Within PET-OMAD-S (machine-learned potential), CuAsSe (Pnma) is found to have an enthalpy of formation of -0.10 eV per atom.

SnIn2Ag7 (Cm) was studied in DFT-r2SCAN (remark: doubtful), where its enthalpy of mixing ΔH_mix from the C2/m end members Ag7Sn3 and Ag7In3 equals -1.272 meV/atom.

TlSrO2Br (P21/m) was studied in TASK, where its calculated bandgap energy equals 3.05 eV.

W2S3Te (P2/m) was studied in r²SCAN+D3(BJ), where its enthalpy of formation equals -0.74 eV per atom.